Calculated properties

ZrRhIn (space group Pnma, no. 62) / r2SCAN / reflectivity at 450 nm 51 % / reflectivity at 550 nm 53 % / reflectivity at 633 nm 53 % / reflectivity at 650 nm 54 %
Hf4Zn2In5 (space group P2/m, no. 10) / r2SCAN / reflectivity at 450 nm 52 % / reflectivity at 550 nm 54 % / reflectivity at 633 nm 54 % / reflectivity at 650 nm 54 %
NbIn (space group P21/m, no. 11) / r2SCAN / reflectivity at 450 nm 51 % / reflectivity at 550 nm 52 % / reflectivity at 633 nm 53 % / reflectivity at 650 nm 53 %
Sc2Al3 (space group Fdd2) / r2SCAN / reflectivity at 450 nm 48 % / reflectivity at 550 nm 50 % / reflectivity at 633 nm 58 % / reflectivity at 650 nm 59 %
GdMn12 (space group Imm2, no. 44) / r2SCAN / reflectivity at 450 nm 46 % / reflectivity at 550 nm 46 % / reflectivity at 633 nm 49 % / reflectivity at 650 nm 50 %
Sc2CoZn (space group Cmcm, no. 63) / r2SCAN / reflectivity at 450 nm 45 % / reflectivity at 550 nm 46 % / reflectivity at 633 nm 41 % / reflectivity at 650 nm 41 %
Rh2Zn5 (space group R-3m, no. 166) / r2SCAN / reflectivity at 450 nm 44 % / reflectivity at 550 nm 52 % / reflectivity at 633 nm 58 % / reflectivity at 650 nm 59 %
InGeTe3 (space group P21/m, no. 11) / r²SCAN+rVV10 / reflectivity at 450 nm 46 % / reflectivity at 550 nm 46 % / reflectivity at 633 nm 44 % / reflectivity at 650 nm 44 %
Ni3PdO (space group Pm-3m, no. 221) / r2SCAN / reflectivity at 450 nm 51 % / reflectivity at 550 nm 50 % / reflectivity at 633 nm 53 % / reflectivity at 650 nm 54 %
In8Sn3 (space group C2/m, no. 12) / r2SCAN / reflectivity at 450 nm 87 % / reflectivity at 550 nm 86 % / reflectivity at 633 nm 85 % / reflectivity at 650 nm 85 %
Cu5AgAl2 (space group Pbam) / r2SCAN / reflectivity at 450 nm 52 % / reflectivity at 550 nm 43 % / reflectivity at 633 nm 80 % / reflectivity at 650 nm 86 %
LaSc4Ag5 (space group P4/mmm) / r2SCAN / reflectivity at 450 nm 43 % / reflectivity at 550 nm 40 % / reflectivity at 633 nm 46 % / reflectivity at 650 nm 50 %
YMnC2 (space group Amm2, no. 38) / r2SCAN / reflectivity at 450 nm 39 % / reflectivity at 550 nm 43 % / reflectivity at 633 nm 42 % / reflectivity at 650 nm 42 %
Sc4Ir2PtZn (space group R-3m) / r2SCAN / reflectivity at 450 nm 31 % / reflectivity at 550 nm 43 % / reflectivity at 633 nm 52 % / reflectivity at 650 nm 54 %
Y4GeP3 (space group Pm-3m, no. 221) / r2SCAN / reflectivity at 450 nm 29 % / reflectivity at 550 nm 30 % / reflectivity at 633 nm 32 % / reflectivity at 650 nm 32 %
LaSc4Au5 (space group P4/mmm, no. 123) / r2SCAN / reflectivity at 450 nm 35 % / reflectivity at 550 nm 44 % / reflectivity at 633 nm 50 % / reflectivity at 650 nm 51 %
SrNiRhAs2 (space group P4/nmm, no. 129) / r2SCAN / reflectivity at 450 nm 35 % / reflectivity at 550 nm 52 % / reflectivity at 633 nm 55 % / reflectivity at 650 nm 56 %
LaMg3 (space group Fm-3m, no. 225) / r2SCAN / reflectivity at 450 nm 68 % / reflectivity at 550 nm 68 % / reflectivity at 633 nm 60 % / reflectivity at 650 nm 59 %
Mg2Rh3Sn (space group Cmmm, no. 65) / r2SCAN / reflectivity at 450 nm 54 % / reflectivity at 550 nm 53 % / reflectivity at 633 nm 55 % / reflectivity at 650 nm 55 %
SrAu4Al8Si (space group P4mm, no. 99) / r2SCAN / reflectivity at 450 nm 48 % / reflectivity at 550 nm 32 % / reflectivity at 633 nm 37 % / reflectivity at 650 nm 42 %
SrPt6Al12 (space group R-3m) / r2SCAN / reflectivity at 450 nm 55 % / reflectivity at 550 nm 55 % / reflectivity at 633 nm 54 % / reflectivity at 650 nm 54 %
CoPtCu (space group P4/nmm) / r2SCAN / reflectivity at 450 nm 63 % / reflectivity at 550 nm 68 % / reflectivity at 633 nm 68 % / reflectivity at 650 nm 69 %
Cu6FeO8 (space group Fm-3m, no. 225) / r²SCAN+U / reflectivity at 450 nm 23 % / reflectivity at 550 nm 26 % / reflectivity at 633 nm 22 % / reflectivity at 650 nm 22 %
Pd5AuP (space group P4/mmm, no. 123) / r2SCAN / reflectivity at 450 nm 49 % / reflectivity at 550 nm 55 % / reflectivity at 633 nm 58 % / reflectivity at 650 nm 58 %